First-principles data

Within r2SCAN, LaNiSiH in P4/nmm, no. 129 is found to have an average La Bader charge of 1.64 e, an average Ni Bader charge of -0.60 e, an average Si Bader charge of -0.35 e and an average H Bader charge of -0.70 e.
PaHI₆ in C2/m, no. 12 was studied in r2SCAN+rVV10 shifted to the HSE06 gap, where its refractive index at 589 nm for light polarized at 25° to a equals 2.20, its nb(589 nm) equals 2.37 and its principal index of refraction at λ = 589 nm with vibration direction 48° from c equals 2.60.
Within r2SCAN shifted to the HSE06 gap + SOC, KAg₂BiCl₆ in R3, no. 146 is found to have a zero-frequency electronic refractive index of 1.95, an ε∞ of 3.81, an optical constant n at 589 nm of 2.03, a birefringence in the long-wavelength limit of 0.030, a 589 nm birefringence of 0.040 and a Vd of 14.
Within r2SCAN, LaRh₂As₂ in P4/nmm, no. 129 is found to have a La 5d partial density of states at the Fermi level per eV per La atom of 0.54, a La 4f partial density of states at the Fermi level per eV per La atom of 0.097, a Rh 4d partial density of states at the Fermi level per eV per Rh atom of 0.56, an As 4s partial density of states at the Fermi level per eV per As atom of 0.038 and an As 4p partial density of states at the Fermi level per eV per As atom of 0.31.
Within r2SCAN, Cr3RuIr4 in Pmma is found to have a Cr–Ir nearest-neighbor distance of 2.66 angstrom and a Cr–Ru nearest-neighbor distance of 2.66 angstrom.
Within r2SCAN, ScAuGe in P6̄m2, no. 187 is found to have a ΔHf of -0.8 eV/atom.
MnFe₃Rh₁₂ in P4/mmm, no. 123 was studied in r2SCAN, where its d ln M/d ln V equals 0.81 and its B equals 235 GPa.
YPt₅Si in P4/mmm, no. 123 was studied in r2SCAN, where its density of electronic states at εF equals 0.22 per eV per atom.
Mn2TaAl in Fm-3m was studied in r2SCAN, where its intensity reflection coefficient at 450 nm equals 51 %, its intensity reflection coefficient at 550 nm equals 44 %, its intensity reflection coefficient at 633 nm equals 48 % and its intensity reflection coefficient at 650 nm equals 49 %.
Within r2SCAN, V₃SbO₉ in Cc, no. 9 is found to have a ΔE_hull of 32 meV/atom, a cohesive energy of 5.51 eV/atom, a mass per unit volume of 3.17 g cm⁻³ and a formation energy E_f calculated with spin–orbit coupling (SOC) of -2.265 eV/atom.
aluminate sodalite Sr₄Al₆O₁₂S was studied in r2SCAN, where its theoretical smallest valence-to-conduction band separation at the same k-point equals 3.77 eV.
Experimentally, Cu2MnGeS4 (Pmn21) has a density of 4.087 g/cm³ (orthorhombic, X-ray density). wurtzstannite Cu₂MnGeS₄ was studied in r2SCAN, where its shear modulus of elasticity equals 29.6 GPa, its Young's modulus (Y) equals 78.7 GPa, its Poisson ratio equals 0.33, its mass per unit volume equals 4.18 g cm⁻³, its B equals 77.0 GPa and its elastic anisotropy index Aᵁ equals 0.23.